Calculated properties

formula & case & theory & remark & proportion of the band due to the named motion [%] \\
\hline
amorphous SiO2 with 4.1 OH per nm² & band of the bend of OH bonded to Si (mixed with the rock of CH3 bonded to C; rock of CH2 bonded to C and N; the higher in wavenumber of 2 such; 2 modes per cell) at the reacting site after the step O-H* + SiMe3(NEt2) → O-SiMe2(NEt2)* + CH4, 1.5 nm² cell & r²SCAN+rVV10 & one small patch, and a learned potential made the glass; the product may have lower forms & 39 \\